Simulation summary

formula, space group, case, theory, remark, IP [eV]
SrZr(PO4)2 (001) surface, P-1, "top layer 2 O, then P, from the bulk band edges", hybrid DFT (HSE06), -, 9.21
α-SeO2 (100) surface, -, "top layer O, then SeO2, from the bulk band edges", r2SCAN+rVV10, -, 8.51
Ho2CF2 (0001) surface, P-3m1, "top layer F, then Ho, from the bulk band edges", hybrid DFT (HSE06), 4f levels left out, 4.37
Ag3Ga2AlSe6 (103) surface, I-4, "top layer 3 Ag, then 3 Se, 3 Ag, 3 Se and GaAl2, from the bulk band edges", hybrid DFT (HSE06), -, 5.95
Ca2Sb2S5, P21/c, "(100) surface, ending in S over Ca, from the bulk band edges", r2SCAN+rVV10, -, 4.82
CoNbO4 (010) surface, C2/m, "top layer CoNbO4, then CoNbO4, from the bulk band edges", r2SCAN+U, -, 6.83
K2MoO3S (001) surface, C2/m, "top layer S, then O, from the bulk band edges", DFT (r2SCAN), -, 6.52
Mg3PtO2(BO3)2 (11-1) surface, C2/m, "top layer O, then 2 O, from the bulk band edges", DFT (r2SCAN), -, 6.77
ZnBeGe2N4 (101) surface, I-4, "top layer a half layer of Zn, then N, from the bulk band edges", DFT (r2SCAN), -, 6.13
MgCd3Te4, Amm2, "(010) surface, ending in MgCdTe2 over Cd2Te2, from the bulk band edges", r2SCAN+rVV10, -, 5.62
Ag2Nb4O11, R-3c, "(10-14) surface, ending in 2 O over Nb2O, from the bulk band edges", DFT (r2SCAN), -, 6.76
chalcopyrite CuBSe2 (102) surface, I-42d, "top layer Se, then Cu2B2Se2, from the bulk band edges", hybrid DFT (HSE06), -, 5.52